DFT results

HfZr3S8 [No. 166] by r2SCAN with spin–orbit coupling (remark: The undoped crystal's own electrons and holes change the coefficient by 10 μV/K or more up to 10¹⁸ per cm³ at 900 K, and the second set's often at heavier doping and lower temperature too. Those values hang on the gap, and on giving electrons and holes the same relaxation time. r2SCAN usually makes a gap too narrow. HSE06 gives these bands a gap of 1.60 eV) -> undoped conductivity over relaxation time (600 K) 0.00026 ×10¹⁸ per Ω m s, undoped conductivity over relaxation time (900 K) 0.018 ×10¹⁸ per Ω m s
TaMoO4 [No. 109] by r2SCAN+U -> net moment 0.17 μB per atom
BaZr(AsO4)2 [No. 12] by r2SCAN -> calculated least direct gap 4.51 eV
A15 V3Ir, at 300 kelvin by r2SCAN (remark: metallic, and in good metals electrons carry most of the heat; the lattice part leaves out scattering by electrons, so may be too high) -> electronic thermal conductivity by Wiedemann Franz at 300 K 44 W/(m K), lattice thermal conductivity 44 W/(m K), isotopically pure lattice thermal conductivity 44 W/(m K), lattice thermal conductivity in 100 nm grains 23 W/(m K), lattice thermal diffusivity 16 mm²/s, isochoric heat capacity 2.79 MJ/(m³ K), heat capacity weighted anharmonic linewidth percent of frequency 0.16
ZnGeAsP [No. 24] by r2SCAN (remark: signs depend on the cell's orientation) -> second-harmonic coefficient (d14) 130 pm/V
IrGa3 [P42/mnm], electrons by r2SCAN with spin–orbit coupling (remark: The undoped crystal's own electrons and holes change the coefficient by 10 μV/K or more up to 10¹⁹ per cm³ at 300 K, up to 10²⁰ at 600 K and up to 10²⁰ at 900 K, and the second set's often at heavier doping and lower temperature too. Those values, of which some even have their sign reversed, hang on the gap, and on giving electrons and holes the same relaxation time. HSE06 gives these bands no gap) -> Seebeck coefficient at 900 K (doping 1e+18 per cm³) -39 μV/K, Seebeck coefficient at 900 K (doping 1e+19 per cm³) -44 μV/K, Seebeck coefficient at 900 K (doping 1e+20 per cm³) -93 μV/K, Seebeck coefficient at 900 K (doping 1e+21 per cm³) -121 μV/K
CaSn(SO4)3 [R3c] by r2SCAN -> refractive indices for light polarised (across c) 1.547, refractive indices for light polarised (along c) 1.548
alpha-Sr2V2O7 [P-1] by r2SCAN -> nearest neighbours (V–O) 1.66 Å, nearest neighbours (Sr–O) 2.48 Å
Ca3Zr2SnN6 [No. 12] by r2SCAN -> mean on site force constant (Ca) 150 N/m, mean on site force constant (Zr) 242 N/m, mean on site force constant (Sn) 211 N/m, mean on site force constant (N) 169 N/m
silica [No. 72], free holes by r2SCAN with spin–orbit coupling -> Seebeck coefficient at 600 K (doping 1e+18 per cm³) 833 μV/K, Seebeck coefficient at 600 K (doping 1e+19 per cm³) 635 μV/K, Seebeck coefficient at 600 K (doping 1e+20 per cm³) 436 μV/K, Seebeck coefficient at 600 K (doping 1e+21 per cm³) 238 μV/K
BiCuF6 [R-3] by r2SCAN -> volume 14.3 Å³ per atom
strontium pyroborate [No. 14], at 300 kelvin by r2SCAN -> median free path (heat carriers) 27 nm, median speed (heat carriers) 2.8 km/s, median lifetime (heat carriers) 8.1 ps
PdInTeO6 [No. 102] by r2SCAN (remark: has imaginary modes; without LO-TO splitting) -> top optical phonon 739 cm⁻¹
Cd2Sn2AsP3 [No. 5] by r2SCAN+rVV10 and r2SCAN -> elastic constant (C11) 104 GPa, elastic constant (C12) 52.7 GPa, elastic constant (C13) 38.2 GPa, elastic constant (C22) 89.3 GPa, elastic constant (C23) 52.2 GPa, elastic constant (C33) 106 GPa
Sn3S4 [C2/m], electrons by r2SCAN with spin–orbit coupling (remark: The undoped crystal's own electrons and holes change the coefficient by 10 μV/K or more up to 10¹⁸ per cm³ at 600 K and up to 10¹⁹ at 900 K, and the second set's often at heavier doping and lower temperature too. Those values hang on the gap, and on giving electrons and holes the same relaxation time. r2SCAN usually makes a gap too narrow. HSE06 gives these bands a gap of 0.73 eV) -> Seebeck coefficient at 600 K (doping 1e+18 per cm³) -414 μV/K, Seebeck coefficient at 600 K (doping 1e+19 per cm³) -266 μV/K, Seebeck coefficient at 600 K (doping 1e+20 per cm³) -140 μV/K, Seebeck coefficient at 600 K (doping 1e+21 per cm³) -93 μV/K
BiSb3Te3S3 [No. 8] by HSE06 with spin–orbit coupling -> undoped Seebeck coefficient (third, 300 K) 203 μV/K, undoped Seebeck coefficient (third, 600 K) 175 μV/K, undoped Seebeck coefficient (third, 900 K) 174 μV/K
SrC2O4·H2O [No. 2], conduction electrons by HSE06 with spin–orbit coupling -> Seebeck coefficient at 600 K (doping 1e+18 per cm³) -743 μV/K, Seebeck coefficient at 600 K (doping 1e+19 per cm³) -544 μV/K, Seebeck coefficient at 600 K (doping 1e+20 per cm³) -346 μV/K, Seebeck coefficient at 600 K (doping 1e+21 per cm³) -148 μV/K
MgRh6As4 [No. 187] by r2SCAN -> highest phonon frequency 288 cm-1, mean phonon frequency 164 cm-1, Debye temperature of the mean phonon frequency 315 K, widest phonon gap 9 cm-1, zero point energy 30.5 meV/atom, isochoric specific heat at 298 K 0.275 J/(g K)
beta-vanadyl phosphate, at 600 kelvin by r2SCAN -> median speed (heat carriers along the best direction) 2.8 km/s, median lifetime (heat carriers along the best direction) 1.3 ps
CaLaNiFeO6 [No. 7], at 600 kelvin by r2SCAN+U -> lattice thermal conductivity within one 100 nm grain (a) 2.0 W/(m K), lattice thermal conductivity within one 100 nm grain (b) 1.8 W/(m K), lattice thermal conductivity within one 100 nm grain (c) 1.9 W/(m K)
CaYAl3O7 [No. 35] by r2SCAN (remark: has imaginary modes; without LO-TO splitting) -> top optical phonon 942 cm⁻¹
lutetium oxyiodide [No. 129], conduction electrons by HSE06 with spin–orbit coupling -> Seebeck coefficient at 900 K (doping 1e+18 per cm³) -753 μV/K, Seebeck coefficient at 900 K (doping 1e+19 per cm³) -555 μV/K, Seebeck coefficient at 900 K (doping 1e+20 per cm³) -356 μV/K, Seebeck coefficient at 900 K (doping 1e+21 per cm³) -157 μV/K
Ti3TeO8 [P1] by r2SCAN -> largest Pockels coefficient 6.06 pm/V, largest n3r 35.4 pm/V, largest n3r over the permittivity along the field 4.31 pm/V
YMnAlS4 [No. 74] by r2SCAN -> mean phonon frequency (Y) 149 cm-1, mean phonon frequency (Mn) 121 cm-1, mean phonon frequency (Al) 302 cm-1, mean phonon frequency (S) 235 cm-1